Within r²SCAN, TcTiO$_{4}$ (space group P$\bar{4}$2$_{1}$m, #113) is found to have a bulk modulus of 241 GPa.